Computed values

non-crystalline In–Ga–Zn oxide with [In]:[Ga]:[Zn] = 1:3:2, O atom (bonded to 1 In, 1 Ga and 2 Zn; 2.46 Å from the defect) at an O vacancy holding one H (charge +1; as H on metal; the missing O was bonded to 3 Ga and 1 Zn; nearest metals Ga at 1.8 Å, Ga at 2.2 Å, Ga at 2.3 Å, Zn at 2.3 Å and Ga at 2.9 Å) / HSE06 on r2SCAN geometries (remark: such values missed their lab check; a learned potential made the glass; the sign means little, as η is near 1) / quadrupole coupling C_Q of ¹⁷O: -2.12 MHz
Hf on W's site beside a vacancy of S in free-standing monolayer 2H-WS2 / rev-vdW-DF2 (remark: a lower bound, as the guest's own compounds aren't counted; not checked against measurements) / formation energy when neutral (W-rich, with Hf from hcp Hf): 1.27 eV / formation energy when neutral (S-rich, with Hf from hcp Hf): 0.03 eV